formula & case & functional & remark & result \\
\hline
Σ19 (532)[-111] symmetric tilt grain boundary in CsCl-type NiAl & - & r2SCAN meta-GGA & not checked against measurements; may depend on the cell's size & grain boundary formation energy 1.061 J m-2; excess volume divided by interface area, δV 0.21 Å \\
substitutional F at the O site in amorphous InGaZnO$_{4}$ & on O site, pre-defect bond distances to Ga/In/In = 1.82/2.10/2.11 Å & HSE06 hybrid DFT & a learned potential made the glass; not checked against measurements; one site in one model; includes a lasting rearrangement of the glass & (−/+) level's depth below the conduction band minimum -0.86 eV \\
bare Rh(111) & reaction B2H6 → H* + B2H5* (dissociative adsorption), 0.99 nm² cell & r2SCAN+rVV10 & this method missed its lab check on barriers; no saddle was found; r2SCAN+rVV10's magnetism here may be an artefact & activation barrier relative to the start of the reaction pathway 0.00 eV \\
the product complex of the gas-phase ligand exchange In(CH3)3 + BH3 → InH(CH3)2 + BH2CH3 & singlet & ωB97M-V//ωB97X-D3(BJ) & not checked against measurements & relative enthalpy ΔH at 298 K (isolated reactants taken as zero) -144.2 kJ mol⁻¹ \\